Simulation summary

According to PBEsol+DMFT, the manganese iron germanide Mn₃Fe₃Ge₂ (space group No. 187) has a max. long-lived d moment (PM state) of 2.691 μ_B and a max. d-shell μ_inst of 3.115 μ_B.
According to PBEsol+DMFT, the (100) surface of TiTa2Si2 (space group P4/mbm) (6.6 Å film) has a max. long-lived d moment (PM state) of 0.227 μ_B, a max. d-shell μ_inst of 1.621 μ_B and a mass enhancement factor of 1.072.
According to PBEsol+DMFT, full-Heusler MnCo₂Ge has a max. long-lived d moment (PM state) of 3.405 μ_B and a max. d-shell μ_inst of 3.584 μ_B.
At the PBEsol+DMFT level, Co₅Pd₂ intermetallic (space group No. 12) shows a max. long-lived d moment (PM state) of 1.364 μ_B, a max. d-shell μ_inst of 1.803 μ_B and a mass enhancement factor of 3.384.
At the PBEsol+DMFT level, the (010) face of MnNi₅ intermetallic (space group No. 65) (thickness t = 5.2 Å) shows a max. long-lived d moment (PM state) of 3.244 μ_B and a max. d-shell μ_inst of 3.465 μ_B.
At the PBEsol+DMFT level, CrTe₃Se₈ (space group No. 164) shows a max. long-lived d moment (PM state) of 2.849 μ_B and a max. d-shell μ_inst of 3.183 μ_B.
According to PBEsol+DMFT, the neodymium ruthenium oxide Nd₂Ru₂O₇ (space group No. 141) has a max. long-lived d moment (PM state) of 1.549 μ_B and a max. d-shell μ_inst of 2.008 μ_B.
At the PBEsol+DMFT level, RuCoNi₃Ag₃ intermetallic (space group No. 1) shows a max. long-lived d moment (PM state) of 1.320 μ_B, a max. d-shell μ_inst of 1.740 μ_B and a mass enhancement factor of 2.648.